First-principles data

HSE06 run on monoclinic ZrO₂, C in an interstitial position, spin magnetic moments of 1 and 0 μB in charge states +3 and +2, respectively, metastable in charge state +2 (remark: one charge is never the lowest (negative U)) finished: offset ΔQ of the potential energy curve minima for charge states +3 and +2 = 2.56 amu^½ Å, max. atomic displacement, +3/+2 = 0.31 Å
PBEsol + Kubo-Greenwood run on NiAl [Pm-3m], randomly placed Mg atoms on Al sites, 25.0 per 100 lattice sites, or 50% of the Al sites, atoms at rest, averaged over directions finished: residual electrical resistivity = 9.3 μΩ·cm, residual electrical resistivity normalized by defect concentration = 0.37 μΩ cm per % of sites
r2SCAN-D4/SMD//B3LYP-D4 run on Si nitride Si-N bond cleavage by HF₂⁻ (Si(NH₂)₂F-NHSiH₃ cluster, aqueous phase), with 6 extra explicit water molecules and 1 M etchant, via an associative route (remark: this method missed its lab check) finished: Gibbs free energy of TS2 (Si–O bond formation) relative to the separated reactants at 25 °C = 15.3 kJ mol⁻¹, ΔG of the second intermediate vs. separated reactants (adduct, 25 °C) = 7.1 kJ mol⁻¹, free energy of the third transition state (2 hydrogen transfers) relative to the isolated reactants at 25 °C = 3.9 kJ mol⁻¹
rev-vdW-DF2 run on the reaction Ru(PhEt)(chd)* → Ru(cyclo[CH2CHCHCHCHCH])(PhEt)* + H* on Ru(10-15) precovered with 5.9 O per nm², 1.69 nm² cell, PhEt: ethylbenzene, chd: 1,3-cyclohexadiene (remark: the layer rearranges into a higher form than its reference, and a lower one may exist; the search may have missed a lower arrangement of the layer) finished: r(C···H) of the scissile bond in the transition structure = 1.51 Å, ν_imag of the transition state (magnitude, slab frozen) = 693 1/cm, net adsorbate charge at the transition state from Bader analysis = -0.23 e, change in forward activation energy on including zero-point energy = -0.12 eV
HSE06 on r2SCAN geometries run on a-In-Zn-O (cation ratio In:Zn = 2:1), In atom (with a share of the trapped electrons; neighbours O at 2.05, 2.12 and 2.35 Å; nearest metal In at 2.77 Å; 2.67 Å from the defect) at interstitial H (charge -1; as a hydroxyl; nearest metals Zn at 2.4 Å, Zn at 2.5 Å, In at 2.7 Å, In at 2.8 Å and In at 3.0 Å) (remark: such values missed their lab check, which had only other elements; a learned potential made the glass; metals trap two of the electrons, and in HSE06 such forms are almost never as stable as charge +1; includes a lasting rearrangement of the glass) finished: ¹¹⁵In quadrupole coupling C_Q (eQV_zz/h) = -462 MHz, asymmetry parameter η of the electric field gradient tensor = 0.74
PBEsol run on low-cristobalite SiO₂(101) (single-silanol coverage: 4.9 nm⁻²), band of the O-H stretch of hydrogen-bonded OH bonded to Ge (mixed with the O-H stretch of hydrogen-bonded OH bonded to Si; the lower in wavenumber of 2 such; one mode per cell) at the reacting site before the step Ge-O-H* + Hf(NMe2)4 → Ge-O-Hf(NMe2)3* + HNMe2 (earlier: GeCl4 binds at O-H and loses Cl as HCl, then H2O replaces the grafted group's Cl with OH, releasing HCl (three times)), cell area 1.6 nm² (remark: not checked against measurements; rough, from few k-points) finished: IR band intensity per simulation cell (sum over both field directions parallel to the surface) = 540 km/mol
r2SCAN on HSE06 geometries run on HfZrO4 [Pc], Mg on Hf's site next to N on O's site, polar orthorhombic phase, Hf and Zr in alternate (001) planes, charge +2, spin 1/2, on the O site with 2 Hf and 1 Zr at a mean 2.11 Å, about C1 symmetry finished: integrated spin density summed over all Hf sites = 0.01 electrons, integrated spin density summed over all Mg sites = 0.00 electrons, integrated spin density summed over all N sites = 0.58 electrons, integrated spin density summed over all O sites = 0.39 electrons, integrated spin density summed over all Zr sites = 0.02 electrons
HSE06 on r2SCAN geometries run on a-Ga-Zn-O (cation ratio Ga:Zn = 2:1), O atom (bonded to 2 Ga and 1 Zn; 3.95 Å from the defect) at interstitial H (charge +1; as a hydroxyl; nearest metals Ga at 2.3 Å, Zn at 2.4 Å, Ga at 2.5 Å, Ga at 2.5 Å and Zn at 2.6 Å) (remark: such values missed their lab check; a learned potential made the glass; the sign means little, as η is near 1) finished: ¹⁷O C_Q = -5.04 MHz
HSE06 run on baddeleyite-type HfO₂, substitutional Nb on the Hf site paired with substitutional S on the O site, charge 0, spin 1/2, on the O site with 3 Hf at a mean 2.08 Å, about C1 symmetry, nucleus: Hf with 7 O at 2.04 to 2.25 Å, 3.35 Å from the atom with the most spin (remark: hardly checked against measurements for such a metal; the isotropic part lacks core polarization) finished: ¹⁷⁷Hf Fermi contact hyperfine interaction = 15.5 MHz, ¹⁷⁷Hf dipolar HFC A_dip (A∥ = A_iso + 2A_dip) = -0.37 MHz
RPBE on rescaled r2SCAN geometries run on Rh [Fm3̄m], self-supporting film (orientation (110), thickness 2.96 nm), 22-monolayer film, J ∥ [001], 300 K (remark: not checked against measurements; functionals differ widely on its moments) finished: ballistic conductance per unit width at E − EF = -0.2 eV = 48.1 G₀/nm, ballistic conductance per unit width at E − EF = -0.1 eV = 52.4 G₀/nm, ballistic conductance per unit width at E − EF = +0.1 eV = 62.5 G₀/nm, ballistic conductance per unit width at E − EF = +0.2 eV = 69.6 G₀/nm
PBEsol on r2SCAN geometries run on AlN(101̄0) with F on all top-layer Al sites and H on all top-layer N sites, one atom per site, recoil ejection of Al from the surface, momentum imparted along the outward normal to Al lying 2.45 Å below the uppermost atom and held to the surface by 4 Al-N bonds, 0.93 nm² surface cell at 0 K (remark: not checked against measurements) finished: energy to remove a neutral Al atom to infinity without relaxation = 14.18 eV
r2SCAN on HSE06 geometries run on α-quartz GeO2 [P3121], Y on Ge's site, charge 0, spin 1/2, about C1 symmetry, nucleus: Ge with 4 O at 1.73 to 1.74 Å, 4.43 Å from the atom with the most spin (remark: a lower, rearranged state exists; the isotropic part lacks core polarization) finished: isotropic ⁷³Ge hyperfine constant = 1.04 MHz, anisotropic ⁷³Ge hyperfine coupling constant b (A∥ = a + 2b) = -0.02 MHz
PBEsol run on amorphous InGaZnO₄ surface model (OH coverage = 6.9 nm⁻²), band of the O-H stretch of OH bonded to Ga (one mode per cell) at the reacting site before the step O-HfCl3* + H2O → O-HfCl2(OH)* + HCl (earlier: HfCl4 binds at O-H and loses Cl as HCl), cell area 1.2 nm² (remark: one small patch, and a learned potential made the glass; other bonds also changed, which the equation doesn't show) finished: average length of the bonds undergoing the stretching vibration = 0.973 Å
rev-vdW-DF2 run on N₂H₄ adsorbed on the Mo(110) surface precovered with 3.6 × 10^14 PF₃/cm², surface cell area 1.12 nm² (remark: this method missed its lab check on clean surfaces) finished: adsorbate binding energy (negative = attractive) = -2.38 eV, ΔΔE_ads vs. clean surface (positive = weaker binding) = -0.65 eV
PBE0-D3(BJ)//ωB97X-D3(BJ) run on gas-phase conversion of SiBr(NH₂)₃ to Si(NH₂)₄ via protonolysis by NH₃ with release of HBr finished: enthalpy change of the reaction at 298 K = 39.6 kJ mol⁻¹
HSE06 ΔSCF on r2SCAN geometries run on a-In-Ga-O (cation ratio In:Ga = 1:1), Ga atom (neighbours O at 1.82, 1.84 and 1.89 Å; H at 1.58 Å; nearest metal Ga at 2.98 Å; 1.58 Å from the defect) at an O vacancy holding two H (charge +2; as one H on metal and a hydroxyl; the missing O was bonded to 2 In and 1 Ga; nearest metals Ga at 1.8 Å, In at 2.3 Å, In at 2.9 Å, In at 3.7 Å and Ga at 3.7 Å) (remark: not checked against measurements; a learned potential made the glass; without the cell's charged background, about 0.2 eV higher per unit of positive charge) finished: Ga 2p core-level binding energy shift relative to the Ga average in the defect-free film = 0.12 eV
HSE06 on r2SCAN geometries run on a-Ga-Zn-O (cation ratio Ga:Zn = 1:5), Zn atom (bonded to 4 O at 1.89 to 2.04 Å), defect-free quenched configuration #3 (remark: such values missed their lab check; a learned potential made the glass) finished: electric quadrupole interaction constant C_Q(⁶⁷Zn) = -22.0 MHz
optB88-vdW on rev-vdW-DF2 geometries run on adsorbate-free Re(0001) surface, ordered monolayer of the amine C8H19N (R-NH2 → RNH2*, R = octyl), packing density 5.08 molecules/nm², 1 per supercell (remark: not checked against measurements; noisy by about 0.05 eV) finished: bare-substrate work function = 5.25 eV
r2SCAN-D4/SMD//B3LYP-D4 with 12 explicit outer waters run on acid dissociation [Pt(C₅H₇O₂)(H₂O)₂]⁺ ⇌ [Pt(C₅H₇O₂)(OH)(H₂O)] + H⁺ in water, ligand, in any protonation state: acetylacetonate (remark: the same calculation in ωB97M-V/SMD missed its lab check; the method's mean absolute error on like measurements is 2.6 log units) finished: ionisation constant pKa at 25 °C = 1.5
LAK on r2SCAN geometries run on a-In-Zn-O (cation ratio In:Zn = 1:2), Zn atom (bonded to 3 O; to 4 O without the defect; 3.38 Å from the defect) at an O vacancy holding one H (charge -1; as H on metal; the missing O was bonded to 4 Zn; nearest metals Zn at 1.7 Å, Zn at 1.8 Å, Zn at 2.3 Å, Zn at 3.2 Å and Zn at 3.4 Å) (remark: such values missed their lab check; a learned potential made the glass; it may ionize in a larger cell; metals trap two of the electrons, and in HSE06 such forms are almost never as stable as charge +1; includes a lasting rearrangement of the glass) finished: electric quadrupole interaction constant C_Q(⁶⁷Zn) = 46.0 MHz
RPBE//rev-vdW-DF2 run on reaction Al(C2H5)(MeCp)* → Al(C2H5)* + (MeCp)* on Al-terminated D023-ZrAl3(110) (remark: no saddle, as the path falls straight to the products; the top lies below the separated reactants or products) finished: barrier along the proposed path, relative to the adsorbed reactant = -0.14 eV
ωB97M-V/C-PCM//B3LYP-D4 run on Ge–Ge bond rupture on HF₂⁻ attack in aqueous medium (germanium represented by the cluster Ge(GeH₃)(OH)₂–GeH₃), with 3 extra explicit water molecules and 1 M etchant, via an associative route (remark: this method missed its lab check) finished: Gibbs free energy of the first intermediate (adduct) relative to the separated reactants at 25 °C = 29.4 kJ mol⁻¹, G(TS2) − G(separated reactants) for the Ge–Ge bond-breaking step at 25 °C = 100.8 kJ mol⁻¹, G_rel of intermediate 2 after bond scission and attachment of a new group to the center (25 °C, reference: separated reactants) = 100.3 kJ mol⁻¹, ΔG(TS3, H transfer) vs. separated reactants at 25 °C = 108.3 kJ mol⁻¹
r2SCAN + T-matrix and Boltzmann transport run on wurtzite ZnO, Al in an interstitial position, defects of charge +3 at 1×10²⁰ cm⁻³, no scattering by free electrons or holes, mean over crystal directions (remark: this method missed its lab check on dopants that give free carriers; the defect's scattering is probably a little low; rough, as an atom is too loosely held to be harmonic; its structure depends on the supercell's size) finished: phonon thermal conductivity at 200 K = 25.6 W/m·K, phonon thermal conductivity at 400 K = 16.0 W/m·K, phonon thermal conductivity at 600 K = 11.6 W/m·K
HSE06 run on Al2SbAs [P-4m2], interstitial Pd, an ordered alloy (remark: a lower state may be missing; a further charge may be stable; this method missed its lab check) finished: highest stable charge state = 1 e, lowest stable defect charge state = 0.00 e